{"formula": "NaLi2Hf6B14", "sg": "R-3m, rhombohedral", "xc": "r2SCAN meta-GGA", "atomic volume [Å^3/atom]": 11.1}